PdSe2 (Pa-3, No. 205), lithium replacing palladium, site fraction 1/8 | r2SCAN | D(E) averaged from about 0.4 eV below to about 0.4 eV above EF: 0.526 states/eV per atom
Fe2Ce5B6 (R-3m, No. 166), neutral nitrogen interstitial, periodic cell with 52 atoms | r2SCAN | D(E) averaged from about 0.4 eV below to about 0.4 eV above EF: 0.935 states/eV per atom
Cu4Au2Pt3 (C2/m, No. 12), neutral platinum vacancy (next to 3 Au, 6 Cu and 3 Pt), periodic cell with 36 atoms | r2SCAN | D(E) averaged from about 0.4 eV below to about 0.4 eV above EF: 0.424 states/eV per atom
Ir2HfSc (P4/mmm, No. 123), iron replacing iridium, site fraction 1/16 | r2SCAN+rVV10 | D(E) averaged from about 0.4 eV below to about 0.4 eV above EF: 0.430 states/eV per atom
WNbTiO8 (Amm2, No. 38), zirconium replacing niobium, site fraction 1/4 | r2SCAN (remark: doubtful: two programs disagree under PBEsol) | D(E) averaged from about 0.4 eV below to about 0.4 eV above EF: 0.270 states/eV per atom | total spin moment per cell: 4.995 μ_B | largest single-site spin moment (m_max): 0.866 μ_B
Hf4ZnInN2 (P-6m2), neutral Hf-on-In antisite, 32-atom cell | TASK | D(E) averaged from about 0.4 eV below to about 0.4 eV above EF: 0.357 states/eV per atom
V5Se2S2 (C2/m, No. 12) | MS-PBEl | D(E) averaged from about 0.4 eV below to about 0.4 eV above EF: 0.633 states/eV per atom
Al5N2PAs2 (Imm2, No. 44) | r2SCAN | D(E) averaged from about 0.4 eV below to about 0.4 eV above EF: 0.026 states/eV per atom
GaAuZr4 (P4/mcc, No. 124) | PBEsol | D(E) averaged from about 0.4 eV below to about 0.4 eV above EF: 1.167 states/eV per atom
Al3Ga4CuLa2 (C222, No. 21), iron replacing aluminum (5-fold site), site fraction 1/9 | PBEsol | D(E) averaged from about 0.4 eV below to about 0.4 eV above EF: 0.393 states/eV per atom | spin polarization P close to the Fermi level: -15.47 % | total spin moment per cell: 1.241 μ_B | largest single-site spin moment (m_max): 1.270 μ_B
ZnPdBaSb2 (Cmme, No. 67), bismuth replacing antimony (4-fold site), site fraction 1/12 | r2SCAN | D(E) averaged from about 0.4 eV below to about 0.4 eV above EF: 0.277 states/eV per atom
BiCuCa (P4/nmm, No. 129), antimony replacing bismuth, site fraction 1/8 | r2SCAN+SOC | D(E) averaged from about 0.4 eV below to about 0.4 eV above EF: 0.132 states/eV per atom